Computed values

LaPd2Sc [R-3m, No. 166]; r2SCAN; bare plasma frequency ωpl: 3.89 eV; vF,rms: 4.17 ×10⁵ m/s; product of electrical resistivity ρ and carrier mean free path λ: 14.3 ×10⁻¹⁶ Ω m²; ħω_p,min: 3.27 eV; largest principal value of ωp: 4.17 eV; ρ0λ along the best axis: 12.7 ×10⁻¹⁶ Ω m²